Calculated properties

Crystal & System & Functional & Remark & Segregation energy from a substitutional site in bulk NiAl (negative if bound) [eV] \\
\hline
Ni substituting for Al at the coincidence interface of NiAl(110) with Ta-terminated WC-type TaN(0001) & substituting on the most compressed Al site, one antisite atom per 1.51 nm², matched at 13:20 surface cells, rotated by 16.1°, TaN strained by 1.5% and -0.6% & DFT-r2SCAN & not checked against measurements; an idealized interface, with no sites tried inside the TaN & -0.45 \\
NiAl (CsCl prototype), Σ3 (112)[1-10] symmetric tilt grain boundary, Sn on Al site & Al substitutional site, 3.6 Å off the boundary plane, 1 solute/0.80 nm² & DFT-r2SCAN & not checked against measurements & 0.03 \\
Cu substituting for Ni at the coincidence interface of NiAl(110) with O-terminated α-quartz SiO2(0001) & substituting on the most compressed Ni site, one solute atom per 1.74 nm², matched at 15:8 surface cells, rotated by 30°, SiO2 strained by 2.9% and 0.8% & DFT-r2SCAN & not checked against measurements; an idealized interface, with no sites tried inside the SiO2; the partner has distorted & -0.13 \\
S substituting for Ni at the metastable form of the coincidence interface of NiAl(110) with N-terminated wurtzite AlN(000-1) & substituting on the most compressed Ni site, one solute atom per 0.93 nm², matched at 8:11 surface cells, rotated by 12.4°, AlN strained by 3.7% and -2.7% & DFT-r2SCAN & not checked against measurements; an idealized interface, with no sites tried inside the AlN; the clean interface may be only metastable; a lower, rearranged form isn't counted; the solute relaxes over 1 Å off that site & -2.02 \\
Ni substituting for Al at the coincidence interface of NiAl(110) with bcc Ta(110) & substituting on the most compressed Al site, one antisite atom per 0.70 nm², matched at 2:3 surface cells, rotated by 0°, Ta strained by 0.1% and 0.1% & DFT-r2SCAN & not checked against measurements; an idealized interface, with no sites tried inside the Ta & 0.06 \\
substitutional S on the Al site at the NiAl(110)/Ru(0001) coincidence interface & replacing one Al atom 0.6 Å from the interface, one solute per 0.93 nm², 8:15 commensurate surface cells, twist angle 30°, in-plane strains of -0.2% and -2.2% in Ru & DFT-r2SCAN & not checked against measurements; an idealized interface, with no sites tried inside the Ru & -0.86 \\